Computed values

* H interstitial (H_i) near the interface, m-HfO2(001) on a-SiO2, depth of 6.3 Å in amorphous SiO2 from interface 1, 1 O neighbor(s) in charge state +1, 1 Si neighbor(s) in charge state -1: HSE06 hybrid DFT (remark: one site in one model; this method missed its lab check) isotropic 1H hyperfine splitting constant of the atom bearing the most spin density, in the 0 charge state 1459.2 MHz
* rock salt AlN with In on 16.7% of the cation sites, stress-free, one quasi-random Al40In8N48 cell: r2SCAN+rVV10 effective coordination number of aluminum 5.8, mean bond length at Al sites 2.049 Å, effective coordination number of indium 5.9, mean bond length at In sites 2.188 Å, effective coordination number of nitrogen 5.7, mean bond length at N sites 2.066 Å
* monolayer SnTe (SnS type), -2% isotropic in-plane strain, all dipoles reversed in unison, cell fixed along the path: r2SCAN meta-GGA (remark: not checked against measurements) transition barrier between opposite polarization states 10.72 meV per 4-atom cell
* *CF$_{3}$C(O)CC(O)CF$_{2}$O → *CF$_{3}$C(O)CC(O)CFO + *F over Cu(111): harmonic transition-state theory on optB88-vdW//rev-vdW-DF2 (remark: the same calculation in rev-vdW-DF2 missed its lab check on barriers) base-10 logarithm of the forward reaction rate constant in s⁻¹ at 200 °C 10.4, base-10 logarithm of the forward reaction rate constant in s⁻¹ at 300 °C 10.8, base-10 logarithm of the forward reaction rate constant in s⁻¹ at 400 °C 11.1, log₁₀(k_−1/s⁻¹), reverse step, per site with θ = 1 for each reacting adsorbate, T = 300 °C 5.2
* a free-standing (111) film of 5 cation layers cut from polar orthorhombic (Pca21) ZrO2, polar axis c, with 1 × (O replaced by 2 Cl) on each face per 46 Å² cell: one-shot HSE06 on r2SCAN+rVV10 orbitals and geometries (remark: this method missed its lab check; it may have no barrier to the lower form; only metastable; the k-mesh can miss a band edge) ionization energy (IE) from the bulk VBM at the face with positive polarization charge 8.02 eV, E_vac − E_VBM(bulk) at the negative polar surface 9.62 eV
* H:InP(001)-2×2, reaction Ga(CH3)3(g) + H* → Ga(CH3)2* + CH4(g) (exchange with a surface group; the molecule's C atom bonds to the surface group's H atom, and the rest of the molecule stays on the surface) at a surface P atom, every dimer bearing a single H, lateral cell area of 1.39 nm²: r2SCAN+rVV10 (remark: not checked against measurements) adsorption energy before reaction (negative if bound) -0.96 eV, energy of the separated products relative to the separated reactants -1.07 eV, reaction energy to the adsorbed product state, referenced to the separated reactants, before desorption -1.27 eV, desorption energy E_des (gaseous product) 0.20 eV
* the second intermediate in the aqueous cleavage of the B-O bond of B(OH)F-OSi(OH)3 (a cluster model of borosilicate glass) by HF, 3 further explicit waters, etchant at 1 mol/L, associative path; at this point: adduct: ωB97M-V/SMD//B3LYP-D4 Wiberg bond index (WBI) for the B-O bond to the departing group 0.57, IAO partial charge of the central B 1.04 e, leaving O atom charge (IAO) -0.78 e
* unsupported (11-20) slab of corundum-type α-Al2O3 (space group R-3c) containing 6 cation layers, 2 adsorbed HF per face per 36 Å² surface unit cell, indices based on a 4.8 × 4.8 × 13.0 Å unit cell: LDA on r2SCAN+rVV10 geometries (remark: not checked against measurements; sensitive to the arrangement of H) abs(E_vac(top face) − E_vac(bottom face)) 0.00 eV
* helium–calcium neutral-atom pair in isolation, lowest state found, positive when the dipole vector (− to +) points toward Ca: scalar-relativistic r2SCAN net electric dipole at a pair distance of 0.6 Å 2.51 D, net electric dipole at a pair distance of 0.7 Å 3.06 D, net electric dipole at a pair distance of 0.8 Å 3.20 D, net electric dipole at a pair distance of 0.9 Å 2.88 D, net electric dipole at a pair distance of 1 Å 2.20 D, net electric dipole at a pair distance of 1.1 Å 1.36 D
* rutile O2Sn [P42/mnm], Ca on the Sn site, q = -2: r2SCAN meta-GGA (remark: such values missed their lab check, which had only other elements) initial-state EB(defective) − EB(pristine) for Sn 3d, averaged over 2 atoms 3.2 Å from the defect center -1.05 eV, initial-state EB(defective) − EB(pristine) for Sn 3d, averaged over 3 atoms 3.7 Å from the defect center -0.75 eV
* bare Mo(110) surface, reaction MoCl5 → MoCl5* (between the inhibitors) at a full inhibitor layer of butanal (bound by butanal → C4H7O* + ½ H2; 5.9 per nm²), supercell area 1.54 nm², p_gas = 10 Pa: transition-state theory on optB88-vdW//r2SCAN+rVV10 (remark: not checked against measurements; each molecule is taken to wait as the bound ion; from a constrained structure, not a true saddle; the adsorbed precursor is ionized, so this holds only at about one per cell; the inhibitors move aside, over an unknown barrier; the product can fall back, so it assumes a further step that takes 1 s; the top may be a constrained point on the way into the layer; with estimated vibrations) common logarithm of the net per-site reaction rate in s⁻¹ at 250 °C, competition from other reactions ignored 0.1, common logarithm of the net per-site reaction rate in s⁻¹ at 400 °C, competition from other reactions ignored -2.3, common logarithm of the net per-site reaction rate in s⁻¹ at 550 °C, competition from other reactions ignored -4.5
* wurtzite AlN co-doped with Be (12.5% of cation sites) and Zr (12.5% of cation sites), zero stress, one Al36Be6Zr6N48 special quasirandom structure (SQS): r2SCAN+rVV10 mean Born effective charge of Al, ⊥ c 2.60 e, mean c-axis Born effective charge of Al 2.77 e, mean Born effective charge of Zr, ⊥ c 3.85 e, mean c-axis Born effective charge of Zr 4.34 e, mean Born effective charge of Be, ⊥ c 1.83 e, mean c-axis Born effective charge of Be 1.86 e
* rhombohedral LiNbO3 [R3c], LiNbO3 structure, strained along the (10-10) normal, in-plane lattice vectors fixed: r2SCAN meta-GGA volume strain εV in tension at ε = 1.2% 1.2 %, volume strain εV in tension at ε = 3% 3.0 %, volume strain εV in tension at ε = 6% 6.0 %, volume strain εV in tension at ε = 7.5% 7.5 %, volume strain εV in tension at ε = 8.2% 8.2 %
* gas-phase dissociation PH2(OEt) → PH(OEt) + H: B2GP-PLYP-D3(BJ)//ωB97X-D3(BJ) (remark: not checked against measurements) bond dissociation energy D_0 3.21 eV
* acetylacetone (enol) adsorbed on hydroxylated wurtzite ZnO(0001), with 5.6 bridging OH per nm², undissociated, 0.92 molecules/nm²: r2SCAN+rVV10 (remark: the slab has an unscreened polarization field; at best metastable, as a reacted form is lower in r2SCAN+rVV10; a bond of the surface opens) surface preparation energy (distortion to the adsorption geometry) 3.12 eV, adsorbate strain energy (distortion/interaction analysis) 3.68 eV, adsorbate-surface interaction energy relative to the deformed fragments -8.27 eV, nonlocal dispersion contribution to the adsorption energy -0.53 eV
* gas-phase reaction BrF3 → BrF2 + F: a collision-limit estimate on PBE0-D3(BJ) (remark: not checked against measurements) upper-limit estimate of log10(k∞ / s⁻¹) at T = 200 °C -7.7, upper-limit estimate of log10(k∞ / s⁻¹) at T = 300 °C -3.3, upper-limit estimate of log10(k∞ / s⁻¹) at T = 400 °C -0.3
* Ge–F bond cleavage in Ge(OH)3-F by H2O in aqueous solution, pure water, 3 explicit water molecules added, via the associative pathway: DLPNO-CCSD(T)/CBS//B3LYP-D4 plus ωB97M-V/SMD solvation (remark: this method missed its lab check) G(reactant complex) − G(separated reactants) at 25 °C 11.7 kJ/mol, Gibbs energy of activation Δ‡G for TS1 measured from the isolated reactants (formation of the Ge-O bond, 25 °C) 22.3 kJ/mol, ΔG for forming the first intermediate, an adduct, from the separate reactants at 25 °C 13.7 kJ/mol, ΔG of the second intermediate vs. separated reactants (adduct, 25 °C) 35.9 kJ/mol, ΔG(TS3, Ge–F cleavage) vs. separated reactants at 25 °C 49.2 kJ/mol, relative Gibbs energy of the post-reaction complex (25 °C, separated reactants as zero) 22.9 kJ/mol
* bare Ta(110) surface, aniline adsorbed, 1.23 nm² periodic slab model: r2SCAN+rVV10 minimum interatomic distance between C of the adsorbed molecule and Ta of the substrate surface 2.32 Å, minimum interatomic distance between N of the adsorbed molecule and Ta of the substrate surface 2.31 Å, adsorption-induced strain of the molecule's most stretched C–C bond 5 %, Bader charge of the adsorbate -1.30 e
* gas-phase reaction SeBr2 + NH3 → SeBr(NH2) + HBr: PBE0-D3(BJ) (remark: not checked against measurements) enthalpy of reaction at 298 K 30.1 kJ/mol, entropy change of the reaction at 298 K and 1 bar -4 J/(mol K)
* bare Ru(0001) surface, reaction OctSH → C8H17S* + H* (by C-H scission; OctSH = 1-octanethiol), supercell area 1.57 nm², p_gas = 10 Pa: transition-state theory on r2SCAN+rVV10 (remark: this method missed its lab check on sticking probabilities; crowded by its periodic images; with estimated vibrations) log10 of the pre-exponential factor for the reaction from the adsorbed state in s⁻¹ at 250 °C 13.3, log10 of the rate constant from the adsorbed state in s⁻¹ at 250 °C 6.5
* orthorhombic Mg2PdSr [Cmcm], r2SCAN-relaxed structure, a < c < b: PBEsol + Boltzmann transport with a constant mean free path (remark: the same calculation in r2SCAN missed its lab check; a component's sign depends on the scattering that is assumed; so anisotropic that a polycrystal's value can lie far from the mean) ordinary Hall coefficient R0 at 295 K in a weak field parallel to a (negative for electron-like carriers) -0.339 ×10⁻¹⁰ m³/C, ordinary Hall coefficient R0 at 295 K in a weak field parallel to b (negative for electron-like carriers) -3.03 ×10⁻¹⁰ m³/C, low-field ordinary Hall coefficient RH at 295 K for B ∥ c -0.029 ×10⁻¹⁰ m³/C, directional mean of the ordinary Hall coefficient for ωcτ ≪ 1 at 295 K (RH < 0 for electrons) -1.13 ×10⁻¹⁰ m³/C
* asymmetric 61.9° grain boundary (1 -5 5)/(-7 -1 1) (Σ17) in fluorite NiSi2: r2SCAN meta-GGA largest interstitial void radius (void center to nearest nucleus) 2.32 Å
* InGaZnO4 (amorphous), O atom (bonded to 2 In, 1 Ga and 1 Zn; 3.13 Å from the defect) at an O vacancy (charge 0; the missing O was bonded to 3 In and 1 Ga; nearest metals In at 1.7 Å, In at 2.2 Å, Ga at 2.2 Å, In at 2.3 Å and Ga at 3.5 Å): r2SCAN meta-GGA (remark: such values missed their lab check; a learned potential made the glass; it may ionize in a larger cell) ¹⁷O C_Q 1.17 MHz, η (EFG) 0.71
* polar orthorhombic (Pca21) HfO2 with In on 6.25% of the cation sites and Nb on 6.25% of the cation sites, stress-free, one quasi-random Hf28In2Nb2O64 cell, lowest unconstrained path found for polarization reversal in 32 formula units: HSE06 on r2SCAN+rVV10 geometries computed Eg (at the transition state) 4.56 eV